When Rh2InAs (#4) is calculated with r2SCAN+rVV10, the K0 is 127 GPa.

When Tl3TaSe4 (#217) is calculated with AMSET without the carriers' screening of phonons (r2SCAN's bands fitted to HSE06's, with spin-orbit coupling), the electron mobility at 600 K (AMSET) is 4 cm²/Vs, the maximum n-type power factor at 600 K (AMSET) is 9.3 μW/(cm K²), the Seebeck coefficient calculated with AMSET at 600 K and an electron concentration of 10¹⁹ cm⁻³ is -439 uV/K, the peak dimensionless figure of merit for electron carriers at 600 K with an assumed phonon thermal conductivity κph is 0.32, the μe (AMSET, 600 K, second-best axis) is 4 cm²/Vs and the inverse electron lifetime due to polar phonons in the impurity-free crystal at 600 K is 314.5 per ps.

When the (001) surface of BaNi2Si2 (Cmcm) (no spin) is calculated with r2SCAN meta-GGA, the surface energy per unit area is 0.85 J/m^2.

We ran r2SCAN meta-GGA on Y2ScGe2 (#127) and found that its energy width of the hyperbolic regime is 0.00 eV, its chroma in the L*a*b* color space is 3, its L* value is 73, its a* (redness/greenness) is 1, its b* value is 3 and its lowest plasma energy ħω_p over all polarisations is 1.76 eV.

We ran r2SCAN meta-GGA on Sc4TaRu5 (P4/mmm) and found that its K0 is 173 GPa.

We ran r2SCAN+rVV10 on LaCoGe3 (I4mm) and found that its energy width of the hyperbolic regime is 0.00 eV, its chroma in the L*a*b* color space is 7, its L* value is 80, its a* (redness/greenness) is -2, its b* value is 7 and its lowest plasma energy ħω_p over all polarisations is 3.47 eV.

We ran isotropic Eliashberg theory in r2SCAN on Nd5AsS5 (#12) and found that its r2SCAN-based isotropic Migdal–Eliashberg critical temperature corrected for spin-orbit interaction where applicable is 0.0 K.

When AgCuCdSnSe4 (#82) (temperature: 300) is calculated with Boltzmann equation in the hybrid HSE06, the mean phonon thermal conductivity at room temperature from Boltzmann transport with the HSE06 hybrid functional is 2.12 W/mK, the lattice thermal conductivity along the least conductive direction at room temperature (BTE, HSE06) is 1.83 W/mK, the ratio of largest to smallest principal lattice thermal conductivity at room temperature from the phonon Boltzmann equation at the HSE06 level is 1.24 and the average frequency-normalised phonon broadening at room temperature at the HSE06 level is 5.3 %.

When ThCoC2 (#38) is calculated with r2SCAN meta-GGA, the ΔHf is -0.33 eV per atom.

When Mg3Au2In (P-3m1) is calculated with r2SCAN meta-GGA, the atomic volume is 18.9 Å³/atom.

When MnOs3 (#194) is calculated with r2SCAN meta-GGA, the atomic volume is 13.6 Å³/atom.

When the (11-20) surface of Zn3Ga2O6 (R3m) is calculated with r2SCAN meta-GGA, the surface energy per unit area is 1.04 J/m^2.